gallium in place of an zirconium atom in amorphous Ru50Zr50 (mean value over the sites sampled) was studied in PBEsol on r2SCAN geometries (remark: not checked against measurements; a learned potential made the glass; only 1 site gave a value), where its site-substitution energy against elemental bulk Ga and Zr equals 0.58 eV.

interstitial H near the HfO2/Si(001) interface (0.5 Å into the Si from interface 2, the lower (001) face of Si against HfO2, bonded to 1 O at charge +1, bonded to 2 Hf at charge -1) was studied in DFT-HSE06 (remark: one site in one model; this method missed its lab check), where its one third of the trace of the 29Si hyperfine tensor A, atom with the most spin, charge state 0 equals -280.7 MHz.

Within DFT-HSE06, a Si dangling bond (backed by three Si, a centre of the Pb family) with added H near the interface of SiO2 on Si(001) (1.0 Å into the Si from interface 1) (remark: one site in one model) is found to have a total spin magnetization in charge state 0 of 0.00 Bohr magnetons.

the WSi2(112) surface reaction SiHCl3* → SiCl3* + H* (tetragonal structure, Si-terminated slab, 14.5 at./nm² of preadsorbed Si) (1.24 nm² of surface per periodic cell) was studied in rev-vdW-DF2 (remark: this method missed its lab check on clean surfaces' barriers; the search may have missed a lower arrangement of the layer), where its apparent activation energy relative to the gas-phase reactant equals 0.04 eV and its change in transition-state energy from the clean surface, with both energies relative to the gas equals -0.02 eV.

Li+Hf co-substituted rocksalt AlN (cation-site fractions: 2.08% Li, 4.17% Hf) (no applied stress, one SQS realization with cell contents Al45Hf2LiN48) was studied in HSE06 on r2SCAN+rVV10 geometries (remark: the same calculation in r2SCAN+rVV10 missed its lab check), where its energy relative to the wurtzite phase equals 254.1 meV per formula unit.

The reaction Sn* + 4 F* + 3 H(Me2amd)(g) → Sn vacancy + SnF(Me2amd)3(g) + 3 HF(g) (Me2amd = N,N'-dimethylacetamidinate) at a top Sn atom (originally bonded to 5 O and 1 F) on rutile-structured SnO2(110) after surface fluorination to 9.3 F/nm² (simulation cell with a 1.29 nm² cross-section parallel to the surface) was studied in RPBE//r2SCAN+rVV10 (remark: r2SCAN+rVV10 missed its lab check on which materials etch; sensitive to the slab's thickness), where its total reaction energy per atom removed equals 3.57 eV.

the gas-phase protolysis Pt(NH2)2F4 + NH3 → Pt(NH2)3F3 + HF was studied in ωB97X-D3(BJ) (remark: spin-contaminated), where its d(Pt–N) of the new bond in the first product equals 1.87 Å, its Mayer bond order of the new Pt-N bond in the first product equals 1.11 and its q_Hirshfeld(Pt) in product 1 equals 0.78 e.

transition state 2 of the aqueous-phase SiF3-OSiH3 + H3PO4 reaction (Si–O scission, cluster model of SiO2) (1 further explicit water, etchant at 1 mol/L, associative path; at this point: Si-O forms) was studied in ωB97M-V/SMD//B3LYP-D4, where its WBI of the Si–O bond to the leaving group equals 0.61, its IAO atomic charge at the Si centre equals 1.98 e, its IAO-derived partial atomic charge on the O being displaced equals -1.01 e and its Wiberg index of the developing Si···O bond equals 0.15.

gaseous Ho2C30H54O12 in the saturated vapor over solid Ho(O2CtBu)3 (chain structure, space group P63/m, an ordered model of a disordered crystal) was studied in r2SCAN+rVV10//rev-vdW-DF2 (remark: the same calculation in rev-vdW-DF2 missed its lab check on differences between like compounds; melting and decomposition are ignored; the volume may be wrong, to judge by measurements; a very soft mode may overstate the entropy and pressure), where its mole fraction in the saturated vapor at a total pressure of 1 Torr equals 0.059.

The removal of one surface atom as SiI2(g) on bare buckled-dimer Si(100), p(2×2) cell, following iodine adsorption to 6.8 × 10¹⁴ cm⁻² (simulation cell with a 1.18 nm² cross-section parallel to the surface) was studied in RPBE//r2SCAN+rVV10 (remark: not checked against measurements; an upper bound), where its removal energy at the easiest site found, with any ligands taken from the surface equals 2.84 eV.

Within PBEsol (partly with r2SCAN force constants) + T-matrix and Boltzmann transport, Pd_Si in 4H-SiC (polytype 4H, site Si_h, q = +2, N_def = 1E20 cm^-3, carrier scattering excluded, direction-averaged) (remark: the same calculation in r2SCAN missed its lab check on dopants that give free carriers; from a small supercell, whose images affect the defect strongly) is found to have a κ_lat at room temperature with the defects modeled as pure mass disorder of 170 W/m-K.

Within DD-PBE0 on r2SCAN geometries, an added Sc atom in a-SiN:H (H content 20 at.%) (charge state +1, EF at midgap, averaged over the lowest-energy site of each cell) (remark: not checked against measurements; the glass is a bond-switching model; the guest binds to a flaw of the glass in some cells) is found to have an incorporation energy relative to an isolated Sc atom of -5.45 eV.